First-principles data

Formula & Symmetry & Case & Method & Remark & Depth of the defect donor level below the conduction band edge (DD-RSH-CAM functional) [eV] \\
\hline
ZnGa$_{2}$SnN$_{4}$ & I-42m, No. 121 & nitrogen vacancy & a hydrogen-like model (on r²SCAN's band mass) & a hydrogen-like estimate & 0.01 \\